1. hydroxylated α-cristobalite SiO2(101) (single silanols, 4.9 OH/nm²), band of the bend of HfH bonded to four O (one mode per cell) at the reacting site after the step O-Hf(OMe)3* → O-HfH(OMe)2* + H2C=O (earlier: Hf(OMe)4 monomer binds at O-H and loses OMe as MeOH), 1.6 nm² supercell: rev-vdW-DF2 (remark: such values missed their lab check in r2SCAN+rVV10; the product may have lower forms) harmonic wavenumber 622 cm-1